hybrid DFT (HSE06) predicts that the (100) surface plane of Ir₂Zn₂B (No. 127) (11.3 Å thick) (remark: doubtful) has a DOS near EF (about ±0.2 eV) of 0.212 states/eV per atom.

PBEsol+DMFT predicts that Fe_Zn in ilmenite-type ZnSiO₃ (No. 148) (sublattice concentration 1/8) has a largest local d moment surviving at long times in the paramagnet of 3.860 Bohr magnetons and a largest instantaneous d-shell moment m_inst of 3.878 Bohr magnetons.

PBEsol+DMFT gives Hf_Ta in TaRu₃Al₂ (No. 123) (sublattice concentration 1/4) a largest local d moment surviving at long times in the paramagnet of 0.057 Bohr magnetons and a largest instantaneous d-shell moment m_inst of 1.444 Bohr magnetons.

DFT-PBEsol gives La₄GaSb (No. 15) a volume per atom of 29.7 Å3/atom.

DFT-PBEsol gives the (010) surface plane of BiGaSe₃ (No. 11) (7.8 Å thick) an average distance from each atom to its closest neighbor of 2.498 angstrom, a film thickness t from the outermost nuclear positions of 6.757 angstrom and a min. internuclear distance of 2.315 angstrom.

DFT (r2SCAN) gives the (11-20) surface of Ti4InSnC2 (P-6m2) (4.7 Å film) an average distance from each atom to its closest neighbor of 2.248 angstrom, a film thickness t from the outermost nuclear positions of 3.204 angstrom and a min. internuclear distance of 2.002 angstrom.

DFT-PBEsol gives the (100) surface plane of BaRh₂GaAs (No. 107) (6.3 Å thick) a surface energy γ of 1.26 J m⁻².

DFT-PBEsol gives the (112̄0) surface plane of IrPd₂Sn₄ (No. 166) (10.5 Å thick) a DOS near EF (about ±0.2 eV) of 0.464 states/eV per atom.

hybrid DFT (HSE06) predicts that a (010) surface slab of PbO₂ (≈15-Å-thick layer) has a calculated E_gap of 1.03 eV.

DFT-PBEsol predicts that the (101) surface plane of BiTeS₂O (No. 129) (11.3 Å thick) (remark: doubtful) has a DOS near EF (about ±0.2 eV) of 0.206 states/eV per atom.

r2SCAN+rVV10 gives Pt_Ru in MgSc₃Ru₂ (No. 123) (sublattice concentration 1/8) a DOS near EF (about ±0.4 eV) of 0.491 states/eV per atom.

N12-SX predicts that the (112̄0) surface plane of K₃Cl₂I (No. 164) (4.6 Å thick) has an ionisation energy of 6.02 eV.

DFT (r2SCAN) gives neutral Ta_W (next to 8 Ta) in Ta₇W₅ (No. 65) (24-atom supercell, W-rich conditions) a formation enthalpy of 0.45 eV.

hybrid DFT (HSE06) predicts that the (101) surface plane of SrCu₄Sn₂ (No. 140) (5.6 Å thick) (remark: doubtful: it includes the strain energy of another functional's geometry) has a surface energy γ of 0.92 J m⁻².

EAM (force field) predicts that CoNi₅ (No. 65) has a lowest Γ-point phonon frequency excluding acoustic modes (imaginary reported as negative) of 165.8 cm-1.

hybrid DFT (HSE06) gives N_C in LaCo₃CuC (No. 191) (sublattice concentration 1/6) a DOS near EF (about ±0.4 eV) of 0.364 states/eV per atom.

DFT (r2SCAN) gives the (101̄0) surface plane of Ti₃Ni₃GeSi₂ (No. 189) (5.3 Å thick) an E_vac − EF of 3.58 eV.

rMS-RPBEl gives Na_In in InN (sublattice concentration 1/24) (remark: doubtful: the moment doesn't fit the electron count, so bands are partly filled on this k-mesh) a total spin moment per cell of 2.239 Bohr magnetons and a largest local magnetic moment (spin contribution) of 0.317 Bohr magnetons.

DFT (r2SCAN) predicts that Pb₃SSeTe (No. 11) has a directionally averaged hole effective mass (harmonic mean) of 0.465 m0.

Stillinger-Weber (force field) predicts that the (010) surface plane of Cd₃HgS₃Se (No. 8) (10.4 Å thick) has a surface energy γ of 0.81 J m⁻².

DFT (r2SCAN) predicts that W substituting for Ti (site 1 of 2) in HfZrTi2Si8 (Pm) (1 in 4) has a length of lattice vector a of 7.193 angstrom, a b-axis lattice constant of 3.606 angstrom, a length of lattice vector c of 7.316 angstrom, an avg. dopant–NN distance (10 neighbors) of 2.715 angstrom and an atomic volume change ΔΩ/Ω0 of -0.488 %.

r2SCAN+SOC gives the (100) surface plane of CdHg₂S₃ (No. 44) (4.1 Å thick) (remark: doubtful: it includes the strain energy of another functional's geometry) a surface energy γ of 0.25 J m⁻².

PET-OMat-S (machine-learned potential) gives neutral Vac_Pt (site 3 of 5) in NbMnPt₁₄ (No. 123) (supercell size: 32 atoms, reference: pure elements) a formation enthalpy of 1.61 eV.

DFT (r2SCAN) gives Ag_Al in zinc blende AlN (sublattice concentration 1/27) a total spin moment per cell of 2 Bohr magnetons and a largest local magnetic moment (spin contribution) of 0.344 Bohr magnetons.

PBEsol0 gives Te_Se in Zr₃S₄Se₂ (No. 164) (sublattice concentration 1/14) a calculated widest DOS gap near the Fermi level EF of 1.675 eV and a calculated HOMO-LUMO gap of 1.675 eV.

PBEsol+DMFT gives a (101̄0) surface slab of CoPt (t ≈ 9 Å, outermost Pt atoms replaced with Al) a largest local d moment surviving at long times in the paramagnet of 1.408 Bohr magnetons, a largest instantaneous d-shell moment m_inst of 1.817 Bohr magnetons and a mass enhancement factor of 2.861.

r2SCAN+rVV10 gives a 2D slab of Ag₂TcI₆ (No. 148) (2 layers thick) a cleavage energy of 0.29 J m⁻².

r2SCAN+SOC predicts that Ti₃Ru (No. 123) has a DOS near EF (about ±0.4 eV) of 1.108 states/eV per atom.

DFT (LDA) gives the (100) surface plane of Ca₃N₂ (No. 12) (12.1 Å thick) (remark: doubtful: it includes the strain energy of another functional's geometry) a surface energy γ of 1.01 J m⁻².

DFT (r2SCAN) gives Zr₁₂PdIn₃ (No. 123) a DOS near EF (about ±0.4 eV) of 0.977 states/eV per atom.

DFT (r2SCAN) gives Ca_Mg in MgLa₂MnO₆ (No. 148) (sublattice concentration 1/4) a calculated widest DOS gap near the Fermi level EF of 2.719 eV and a calculated HOMO-LUMO gap of 2.719 eV.

DFT-PBEsol predicts that the (010) surface of TaRhP (Pnma) (5.6 Å film) has a DOS near EF (about ±0.2 eV) of 0.743 states/eV per atom.